r2SCAN on r2SCAN+rVV10 geometries run on amorphous InGaZnO4 with 6.9 OH per nm², C atom (in C4H12N2Sn; bonded to 3 H and N; one of 4 alike) of the adsorbed product of the step O-H* + O-Sn(NMe2)3* → (O)2Sn(NMe2)2* + HNMe2 (earlier: Sn(NMe2)4 binds at O-H and loses NMe2 as HNMe2), coverage 0.86 per nm² (remark: one small patch, and a learned potential made the glass; the surface is metastable, as it has a lower form; the product may have lower forms) finished: atoms-in-molecules (AIM) charge on C in the ground state = 0.43 e, Q_Bader of C (final state, incl. core-hole charge) = -0.74 e, extra electrons in the adsorbate's Bader volumes with the core hole relative to the ground state (overestimate of charge transfer) = 0.14, CLS_max − CLS_min for C 1s over like atoms (initial state) = 0.12 eV
r2SCAN+rVV10 run on SiH(NMe2)3 adsorbed on GaN(0001), with OH on three in four of the top Ga atoms and H2O on the rest, coverage 0.95 per nm², intact (remark: the slab has an unscreened polarization field; the surface is metastable, as it has a lower form) finished: net Bader charge of the adsorbate = 0.04 e, vacuum energy level shift on adsorption = -0.48 eV
HISS run on substitutional F at the O site in a-InGaZnO with In:Ga:Zn = 4:2:3, at an O site originally bonded to Zn at 1.94 Å, In at 2.12 Å, In at 2.24 Å, In at 2.28 Å (remark: a learned potential made the glass; not checked against measurements; one site in one model) finished: Fermi level, counted upwards from the conduction band minimum, at which the ion takes two electrons and parts into a neutral O vacancy and a distant ion (charge +1) = 0.24 eV
r2SCAN+rVV10 run on B3-type AlN with cation-site occupancies of 4.17% Ca and 4.17% Sn, stress-free, one quasi-random Al44Ca2Sn2N48 cell finished: average effective coordination number of Al = 4.0, average bond length lav of Al = 1.897 Å, average effective coordination number of Sn = 4.0, average bond length lav of Sn = 2.049 Å, average effective coordination number of Ca = 4.0, average bond length lav of Ca = 2.210 Å
r2SCAN+rVV10 run on coherent periodic TiO₂/HfO₂ multilayer in the anatase structure with (001)-oriented layers, 5 and 1 cation planes in turn, stress-free, space group C2 (remark: not checked against measurements) finished: effective CN of Hf atoms = 5.7, largest hafnium shift from the ideal position = 0.00 Å, largest oxygen shift from the ideal position = 0.23 Å
HSE06-D3//r2SCAN+rVV10 run on WF₆ adsorbed on hydroxylated monoclinic ZrO₂(1̄11), with 2.3 terminal OH, 2.3 bridging OH and 2.3 H₂O per nm², coverage 0.75 per nm², intact (remark: not checked against measurements; partly dissociated, with a bond stretched by over 18%; a bond of the surface opens) finished: adsorption energy E_ads (negative = exothermic) = -2.65 eV
r2SCAN with semicore states run on a-InGaZnO (In:Ga:Zn = 2:1:2), O atom (bonded to 2 In and 1 Zn at 1.98 to 2.09 Å), defect-free, quenched sample 7 (remark: such values missed their lab check; a learned potential made the glass) finished: ¹⁷O quadrupole coupling C_Q (eQV_zz/h) = 4.25 MHz
HSE06//r2SCAN+rVV10 run on initially bare rutile GeO2(110), after adsorbing 1.9 HF per nm², reaction HF(g) → HF(surface, split or whole), 1.07 nm² cell (remark: not checked against measurements; sensitive to the slab's thickness) finished: coverage-averaged reaction energy, 0 → this coverage = -1.64 eV, mean ΔE_rxn from 0.9 nm⁻² up to this coverage = -1.65 eV
r2SCAN+rVV10 with PBEsol's Born charges and ε∞ run on 8-formula-unit BaZrO₃ perovskite supercell with 1 C substituted for Zr, stress-free, space group R3m, pseudocubic axes a ≤ b ≤ c, single domain at 0 K and fixed strain (remark: this method missed its lab check; a very soft mode makes the permittivity uncertain along one axis; the cell is polar, so this may be a frozen ferroelectric's response; its symmetry isn't settled) finished: lowest eigenvalue of ε(0) = 33.8, intermediate principal static relative permittivity = 68.8, largest principal static dielectric constant = 68.8
optB88-vdW//rev-vdW-DF2 run on ZrHBr3 adsorbed on Al-terminated D023-ZrAl3(110) (remark: the same calculation in rev-vdW-DF2 missed its lab check) finished: energy of formation from Zr(s), HBr(g) and H₂(g) = -6.82 eV
r2SCAN+rVV10 run on substitutional magnesium at the Hf site in the 180° polarization domain wall lying on (100) in Pca2_1 HfO₂, with the tetragonal pattern reversed and the polar layers in register, charge -2, defect at (0, 0, 0) of the non-polar parent's cell, one defect per 51 Å² of wall finished: minimum Mg bond length at the lowest-energy domain-wall site = 2.03 Å, net Bader charge of Mg at its preferred position at the wall = 1.77 e, shortest bond distance around Mg in the more stable domain = 2.05 Å, Bader partial charge of the magnesium atom in its preferred domain = 1.78 e
optB88-vdW//rev-vdW-DF2 run on Al/Ru-terminated RuAl(110) with adsorbed RuF₄ (remark: the same calculation in rev-vdW-DF2 missed its lab check; some starts fell apart, so it may be short-lived) finished: E_ads (negative if bound) = -5.46 eV, energy of formation from Ru(s), HF(g) and H₂(g) = -1.75 eV